First-principles data

r2SCAN on HSE06 geometries predicts that the point defect Ir_{Sn} in tetragonal rutile SnO₂ (charge +2, spin 1/2, about D2h symmetry, nucleus: Sn with 6 O at 2.04 to 2.24 Å, 3.77 Å from the atom with the most spin, mean of 4 alike) (remark: the isotropic part lacks core polarization) has an isotropic ¹¹⁹Sn hyperfine coupling a of -0.28 MHz and an axial ¹¹⁹Sn hyperfine coupling b (A∥ = a + 2b) of -4.27 MHz.